PdZrF₆ (101̄1) in Fm3̄m, no. 225 by DFT-r2SCAN → surface energy 0.4 J/m²
SrCa(CO₃)₂ (010) in Pmc2₁, no. 26 by r2SCAN+rVV10 → surface energy 0.9 J/m²
Mn₅Fe (010) in Cmmm, no. 65 by DFT-r2SCAN → surface energy 1.8 J/m²
Hg₃BeTe₄ (101) in I4̄2m, no. 121 by r2SCAN+rVV10 → surface energy 0.4 J/m²
CaCu₆As₄ (107) in I4/mmm, no. 139 by DFT-r2SCAN → surface energy 0.6 J/m²
Fe3Ge in Pm-3m, (111) surface by DFT-r2SCAN → surface energy 1.8 J/m²
RbYMnWO₆ (001) in P2₁, no. 4 by r2SCAN+U → surface energy 0.4 J/m²
Ba₃MnN₃ (101̄1) in P6₃/m, no. 176 by DFT-r2SCAN → surface energy 0.5 J/m²
InSiS3 in P1, (100) surface by DFT-r2SCAN → surface energy 0.3 J/m²
Y₁₂MgCo₅ (110) in Immm, no. 71 by DFT-r2SCAN → surface energy 1.1 J/m²
Ag₂CdSiTeS₃ (110) in Cm, no. 8 by DFT-r2SCAN → surface energy 0.4 J/m²
TbPtGe2 in Immm, (001) surface by DFT-r2SCAN → surface energy 1.2 J/m²